W2VMoC4 (#160) by BEEF-vdW -> density of states within about 0.2 eV of the Fermi level 0.584 states/eV per atom
Rh3Sn (P63/mmc) by rev-vdW-DF2 -> density of states within about 0.2 eV of the Fermi level 0.823 states/eV per atom
Pd3IrGeSi3 (#146) by r²SCAN -> density of states within about 0.2 eV of the Fermi level 0.319 states/eV per atom
Ta3In (P4/mmm), +1.2% biaxial strain in the (100) plane by rev-vdW-DF2 -> density of states within about 0.2 eV of the Fermi level 0.562 states/eV per atom, mean Fermi velocity 3.614 10⁵ m/s, energy relative to the unstrained cell 3.525 meV/atom, mean in-plane stress, positive in tension 2.518 GPa
RuB (Immm) by r²SCAN -> density of states within about 0.2 eV of the Fermi level 0.292 states/eV per atom, mean Fermi velocity 6.509 10⁵ m/s, Drude plasma energy (mean over directions) 5.891 eV, resistivity times mean free path, ρλ (mean over directions) 9.904 10⁻¹⁶ Ω m²
Ta2CrIr (#123) by BLYP -> density of states within about 0.2 eV of the Fermi level 0.740 states/eV per atom, mean Fermi velocity 3.684 10⁵ m/s
ScTaAg (#129) by HISS -> density of states within about 0.2 eV of the Fermi level 0.405 states/eV per atom
TaRh (#123), constrained to the VRh lattice by DFT-LDA -> density of states within about 0.2 eV of the Fermi level 0.598 states/eV per atom, mean Fermi velocity 7.799 10⁵ m/s